According to r²SCAN, SrAsPN4 [Cc] (remark: without LO-TO splitting) has a highest zone-center phonon frequency of 1040 cm⁻¹.